scalar-relativistic ωB97M-V gives an isolated neutral F–Re atom pair (lowest state found, referenced to the free atoms) (remark: not checked against measurements; lacks spin-orbit coupling, which matters here) a potential energy of interaction with the atoms 0.8 Å apart of 166.2 eV, a potential energy of interaction with the atoms 0.9 Å apart of 96.22 eV, a potential energy of interaction with the atoms 1 Å apart of 56.02 eV, a potential energy of interaction with the atoms 1.1 Å apart of 31.92 eV, a potential energy of interaction with the atoms 1.2 Å apart of 17.24 eV and a potential energy of interaction with the atoms 1.3 Å apart of 8.430 eV.
ωB97M-V/C-PCM//B3LYP-D4 gives the aqueous oxidation of the Si-H bond of Si(SiH3)3-H (a cluster model of silicon) by peracetic acid with HF (+3 explicit H2O, [preassociated etchant] = 1 M, one-step oxidation) (remark: this method missed its lab check) a ΔG of the reactant complex vs. separated reactants (25 °C) of 28.1 kJ mol⁻¹ and a relative free energy of the product complex (PC) at 25 °C, with the sum of the isolated reactants set to zero of -365.5 kJ mol⁻¹.
RPBE on rescaled rev-vdW-DF2 geometries gives Ta in place of one Ru atom in the top plane of the Ru(10-10) surface (remark: the same calculation in rev-vdW-DF2 missed its lab check on pure metals) a substitution energy E_sub (Ta on the Ru site, elemental solid reference states) of -0.95 eV and a segregation energy relative to the equivalent site 4.6 Å below the surface (negative if this site is favored) of -0.20 eV.
RPBE//rev-vdW-DF2 predicts that AlCl adsorbed on Ir(111) (cell cross-section 1.03 nm^2) (remark: not checked against measurements; at best metastable in rev-vdW-DF2) has an adsorption energy per adsorbate averaged over the adlayer, 12.6 per square nanometre, negative if bound of -1.97 eV.